Calculated properties

Crystal & Case & Theory & Remark & C 1s core-level binding energy (CLBE, from the surface's pre-adsorption vacuum level, aligned to one measured peak) [eV] \\
\hline
dehydrated amorphous SiO2 with strained, exposed Si sites and 1.4 free OH/nm² & C atom (in C2H5O; bonded to 2 H, O and C) of reacted Si(OEt)4 (split into C6H15O3Si (on O) and C2H5O (on Si)), adsorbed at a surface density of 0.69 × 10¹⁴ per cm² & PBEsol ΔSCF on r2SCAN+rVV10 geometries & its lab check passed, but had no case like this; one small patch, and a learned potential made the glass; the surface is metastable, as it has a lower form; other products may be lower & 292.16 \\